We ran r²SCAN on an O vacancy (charge +1; the missing O was bonded to 2 Ga and 1 Zn; nearest metals Ga at 1.7 Å, Ga at 2.5 Å, Zn at 2.8 Å, Ga at 3.4 Å and Ga at 3.6 Å) in amorphous gallium-zinc oxide (5:1 Ga:Zn) (remark: not checked against measurements; a learned potential made the glass; it may ionize in a larger cell; this form is never the stable one in HSE06) and found that its RMS field spread σB of the whole In, Ga and H EPR hyperfine pattern about its center of gravity is 71.9 mT, its second-moment width √M2 of the full In, Ga and H ESR hyperfine envelope omitting the nucleus with the largest share of M2 is 31.1 mT and its normalized participation ratio of the spin density (~170-atom cell) is 0.064.
When an O vacancy (charge +1; the missing O was bonded to 2 In, 1 Ga and 1 Zn; nearest metals Ga at 1.9 Å, Zn at 2.0 Å, In at 2.2 Å, In at 2.3 Å and In at 3.7 Å) in amorphous InGaZnO4 (cooled at 270 K/ps) is calculated with r²SCAN (remark: not checked against measurements; a learned potential made the glass; it may ionize in a larger cell; this form is never the stable one in HSE06), the RMS field spread σB of the whole In, Ga and H EPR hyperfine pattern about its center of gravity is 177.3 mT, the second-moment width √M2 of the full In, Ga and H ESR hyperfine envelope omitting the nucleus with the largest share of M2 is 91.4 mT and the normalized participation ratio of the spin density (~170-atom cell) is 0.161.
When interstitial H (charge 0; as H on metal; nearest metals Zn at 1.8 Å, Ga at 2.8 Å, Zn at 2.9 Å, Zn at 3.0 Å and Zn at 3.2 Å) in amorphous In-Ga-Zn oxide (In:Ga:Zn = 1:3:6) is calculated with r²SCAN (remark: not checked against measurements; a learned potential made the glass; the structure isn't a minimum in HSE06; this form is never the stable one in HSE06), the RMS field spread σB of the whole In, Ga and H EPR hyperfine pattern about its center of gravity is 20.4 mT, the second-moment width √M2 of the full In, Ga and H ESR hyperfine envelope omitting the nucleus with the largest share of M2 is 1.1 mT and the normalized participation ratio of the spin density (~150-atom cell) is 0.028.
When an O vacancy (charge +1; the missing O was bonded to 2 In and 1 Ga; nearest metals In at 1.6 Å, In at 2.3 Å, Ga at 2.8 Å, Zn at 3.3 Å and Ga at 3.4 Å) in amorphous In-Ga-Zn oxide (In:Ga:Zn = 1:3:2) is calculated with LAK on r²SCAN geometries (remark: not checked against measurements; a learned potential made the glass; this form is never the stable one in HSE06), the RMS field spread σB of the whole In, Ga and H EPR hyperfine pattern about its center of gravity is 444.0 mT, the second-moment width √M2 of the full In, Ga and H ESR hyperfine envelope omitting the nucleus with the largest share of M2 is 34.6 mT and the normalized participation ratio of the spin density (~170-atom cell) is 0.035.